Simulation summary

formula; space group; system; method; lowest q = 0 optical phonon frequency ν_opt (minus sign if imaginary) [cm⁻¹]
InCu7O4; C2/m; -; PBE; 35.35
Mg2AsI; R3m; uniaxially strained by -3% along [11-20]; MACE-MPA-0 (machine-learned potential); 45.51